First-principles data

crystal  symmetry  case  theory  remark  result
Gd₂Cu₂As₃O  No. 11  -  HSE06  -  calculated Eg 0.00 eV
Hf₂SiN  No. 194  -  r²SCAN  -  average volume per atom 14.8 Å^3/atom
Mg₈V₅O₁₆  No. 1  -  r²SCAN  -  bulk modulus B0 168 GPa
Pd₈Au₂Ge  No. 123  -  Meep, on r²SCAN  -  extinction ratio of the wire-grid polariser at a wavelength of 193 nm 11.5 dB; wire grid polarizer transmission (193 nm) 24 %
Cu2CdSnSeS3  Cm  -  HSE06  -  calculated minimum direct band gap 1.08 eV; calculated Eg^SOC 1.06 eV; ρ 4.96 g/cc; energy relative to the most stable decomposition products 3 meV/atom
Er₃Ni₆Sn₅  No. 71  -  r²SCAN  -  formation enthalpy -0.51 eV per atom
Na₈Cd  No. 139  -  r²SCAN+rVV10  -  magnetic moment per atom 0.00 μB/atom
Co3AlSi5  Imm2  -  r²SCAN  -  average volume per atom 12.9 Å^3/atom
Ti₂VMo₂  No. 107  -  r²SCAN  -  average volume per atom 15.5 Å^3/atom
Mn2ScO6  P-31m  -  Boltzmann equation in r²SCAN  without scattering by electrons or spins; metallic, and in good metals electrons carry most of the heat; the lattice part leaves out scattering by electrons, so may be too high  r2SCAN Boltzmann-transport lattice thermal conductivity anisotropy (highest/lowest direction) at 300 K 1.63; r2SCAN BTE phonon thermal conductivity κph in the direction of poorest heat conduction at 300 K 7.05 W m-1 K-1; r2SCAN BTE lattice thermal conductivity at 300 K, averaged over x, y and z 10.02 W m-1 K-1
Fe₂Pt₃Al  No. 123  -  phonons alone in PBEsol, with the spins held in order, at 300 K  -  electron-phonon resistivity ρe-ph at T = 300 K 6.27 micro-ohm cm; phonon-limited electron mean free path at 300 K 29.6 nm
FePd₅  No. 65  -  phonons alone in PBEsol, with the spins held in order, at 300 K  -  electron-phonon resistivity ρe-ph at T = 300 K 5.18 micro-ohm cm; phonon-limited electron mean free path at 300 K 36.8 nm
Lu₆Mn₂₃ (100)  No. 225  -  r²SCAN  -  surface energy 1.62 J/m²
CaGe3Se4  Pm  -  DD-r²SCANH with spin-orbit coupling  -  calculated Eg 0.89 eV
9R-BaMnO3  R-3m  (10-11) surface  r²SCAN+U  -  ionization energy 4.29 eV
SrZn₂O₃  No. 71  -  r²SCANh, of the electrons alone, at long wavelengths  -  birefringence magnitude 0.037; refractive index (RI) 1.979